trigonal BaMgPd2Cd2 in P-3m1, no. 164 by HSE06 hybrid DFT → formation enthalpy -0.53 eV per atom
trigonal SrMg5Bi4 in P-3m1, no. 164 by DFT-LDA → formation enthalpy -0.46 eV per atom
cubic CaIn2O4 in Fd-3m, no. 227 by LAK (remark: doubtful: it includes the strain energy of another functional's geometry) → formation enthalpy -2.37 eV per atom
trigonal SrGe2S3 in P-3m1, no. 164 by r2SCAN meta-GGA → formation enthalpy -0.85 eV per atom
rhombohedral Nb6C3N in R3, no. 146 by r²SCAN+SOC → formation enthalpy -0.79 eV per atom
orthorhombic BaCdCu2O4 in Cmmm, no. 65 by HSE06 hybrid DFT → formation enthalpy -1.01 eV per atom
orthorhombic ordered In0.2Al0.8As0.6P0.4 in Imm2, no. 44 by WC (remark: doubtful: it includes the strain energy of another functional's geometry) → formation enthalpy -0.45 eV per atom
K4InI3Br2 in C2/m by WC (remark: doubtful: it includes the strain energy of another functional's geometry) → formation enthalpy -1.47 eV per atom
monoclinic HfZrPtTeS5 in Cm, no. 8 by vdW-DF-cx (remark: doubtful: it includes the strain energy of another functional's geometry) → formation enthalpy -1.14 eV per atom
tetragonal Ag2Cu3Zn in P4/mmm, no. 123 by DFT-LDA → formation enthalpy 0.03 eV per atom
tetragonal NbTiGe in I4/mmm, no. 139 by r2SCAN meta-GGA → formation enthalpy -0.57 eV per atom
Sr2PdAl in R3m by rev-vdW-DF2 → formation enthalpy -0.48 eV per atom